Simulation summary

CdFeF4 [I4/mcm] was studied in r²SCAN+U, where its average volume per atom equals 12 Å³/atom.
NbBa₂TlO₆ [No. 225] was studied in DFT-PBE, where its mass per unit volume equals 7.21 g/cm^3, its ΔE vs. competing phases equals 6 meV/atom and its energy of cohesion equals 5.48 eV per atom.
Ag₂BaTe₂ [No. 139] was studied in HSEsol, where its calculated min. direct gap equals 1.28 eV and its mass per unit volume equals 7.16 g/cm^3.
TlY₂N [No. 194] was studied in DFT (r2SCAN), where its average volume per atom equals 21 Å³/atom.
Mo₇Rb₃S₁₄F₃ [No. 146] (no spin) was studied in r²SCAN+rVV10, where its E_f equals -1.3 eV per atom.
Within PBE against the same mixture, ZnSiO3 [Cmme] (compare: mixture) is found to have a formation energy from competing phases (GGA-PBE) of 30 meV/atom.
Within hybrid DFT (HSE06), AgCs₂AsI₆ [No. 164] is found to have a calculated min. direct gap of 2.31 eV.
Within hybrid DFT (HSE06), AlAc₂YO₆ [No. 148] is found to have an average volume per atom of 14 Å³/atom.
Within hybrid DFT (HSE06), K3HgCl3 [Pm-3m] is found to have a calculated min. direct gap of 3.83 eV.
Within DFT (r2SCAN), TlSr [No. 227] (no spin) is found to have a mass per unit volume of 7.07 g/cm^3, an energy of cohesion of 2.12 eV per atom and a D(EF) of 0.532 per eV per atom.
Within PBEsol, harmonic, Al₃PdIr₂Hf₃ [No. 189] is found to have a PBEsol frequency of the lowest zone-center optical mode (imaginary given as negative) of 101 cm⁻¹, an ω_max(Γ) (PBEsol, no NAC) of 328 cm⁻¹, a lowest phonon frequency at cell-doubling q-points (PBEsol, negative if imaginary) of -41 cm⁻¹, a GGA-PBEsol frequency of the leading phonon instability (negative, 0 if absent) of -41 cm⁻¹ and a PBEsol highest phonon frequency ω_max of 337 cm⁻¹.
Within DFT-PBE, TbMg9 [R-3m] (remark: 4f levels left out) is found to have a calculated bandgap energy of 0.0 eV.
Within r²SCAN+U, U₃Al₂Cs₂O₁₃ [No. 166] is found to have a magnetic moment of 0.0 μ_B/atom.
CrDyB₄ [No. 55] was studied in r²SCAN+rVV10 (remark: 4f moments left out), where its magnetic moment equals 0.0 μ_B/atom.
Within DFT (r2SCAN), HfCdCs₂O₄ [No. 10] is found to have an average volume per atom of 17 Å³/atom.
LiNiH3 [Pm-3m] was studied in DFT (r2SCAN), where its contribution of hydrogen s orbitals to the density of states at the Fermi level equals 0.043 per eV per atom of any kind.
TlSrLi [No. 189] was studied in DFT (r2SCAN), where its E_f equals -0.3 eV per atom.
ordered Hf₀.₅Zr₀.₅As₂ [No. 11] was studied in DFT (r2SCAN), where its E_f equals -0.9 eV per atom.
Within DFT-PBE, OsTa₃B₃ [No. 63] is found to have an average volume per atom of 12 Å³/atom.
A (10-11) slab of Ir₃Ru₃Th₂B₄ [No. 191] was studied in DFT (r2SCAN), where its surface energy per unit area equals 2.1 J/m².
MnCuAs [Amm2] was studied in DFT (r2SCAN) (remark: the magnetic order is undecided), where its magnetic moment equals 0.6 μ_B/atom.
PbBi2O4 [I4/mmm] was studied in r²SCAN+rVV10, where its magnetic moment equals 0.0 μ_B/atom.
Co₃O₁₀P₂H [No. 1] was studied in r²SCAN+U, where its largest site-resolved magnetic moment equals 3.03 μB, its spontaneous magnetization equals 0.00 T and its energy advantage of parallel spin alignment over the best alternative arrangement equals -68 meV per magnetic atom.
Within DFT (r2SCAN), Li3Hg [P4122] is found to have a mass per unit volume of 5.20 g/cm^3, a ΔE vs. competing phases of 40 meV/atom, an energy of cohesion of 1.54 eV per atom and a D(EF) of 0.34 per eV per atom.
Within r²SCAN+rVV10, VAuCs₂S₄ [No. 70] (remark: the crystal is unstable) is found to have an energy released on O₂ uptake of 5.07 eV per molecule.
Mg₃SiS₄Br₂ [No. 2] was studied in DFT (r2SCAN), where its average volume per atom equals 22 Å³/atom.
Pt₂HfY [No. 59] was studied in DFT (r2SCAN), where its mass per unit volume equals 13.42 g/cm^3, its ΔE vs. competing phases equals 48 meV/atom, its energy of cohesion equals 6.70 eV per atom and its D(EF) equals 0.62 per eV per atom.
Within DFT-PBE, Cu₅Ge₂S₇ [No. 5] is found to have a mass per unit volume of 4.37 g/cm^3, a ΔE vs. competing phases of -32 meV/atom, an energy of cohesion of 3.66 eV per atom and a D(EF) of 0.41 per eV per atom.
pyrite-type PbO₂ was studied in hybrid DFT (HSE06), where its calculated bandgap energy equals 0.0 eV. Experimentally, PbO2 (β, P42/mnm) has an optical gap of 1.7 eV.
Within DFT (r2SCAN), CdNa₂S₂ [No. 115] is found to have a mass per unit volume of 2.90 g/cm^3 and an energy of cohesion of 2.87 eV per atom.
Within DFT (r2SCAN), CeBa₂O₄ [No. 64] is found to have a mass per unit volume of 5.98 g/cm^3 and an energy of cohesion of 6.02 eV per atom.
NaTlS2 [I-42d] was studied in DFT-PBEsol, where its E_f equals -0.6 eV per atom.